Calculated properties

AgCu₂In in F-43m, at 6 GPa; GGA-PBEsol; DOS within ~0.2 eV of EF 0.258 states/eV per atom; mean Fermi velocity ⟨vF⟩ 13.01 10⁵ m/s
HfNb in P2₁/m; vdW-DF; DOS within ~0.2 eV of EF 1.425 states/eV per atom; mean Fermi velocity ⟨vF⟩ 2.790 10⁵ m/s; polycrystalline shear modulus in the Voigt-Reuss-Hill approximation 33.50 GPa; modulus of elasticity (Hill average) 92.30 GPa; Poisson's ratio (Voigt–Reuss–Hill average) 0.378; aggregate compressional wave velocity VP 3.959 km/s
Ti₂CN in R-3m, +3% biaxial strain in the (0001) plane, other dimensions held; GGA-PBEsol; DOS within ~0.2 eV of EF 0.339 states/eV per atom; mean Fermi velocity ⟨vF⟩ 5.760 10⁵ m/s; strain energy Es 34.46 meV per atom; half-trace of the in-plane stress tensor (compression negative) 18.32 GPa
RuBC in P-6m2; r²SCAN (remark: not the ground state); DOS within ~0.2 eV of EF 0.453 states/eV per atom; mean Fermi velocity ⟨vF⟩ 5.142 10⁵ m/s; spin polarization ratio near the Fermi energy -28.92 %; maximum local spin moment 1.346 μB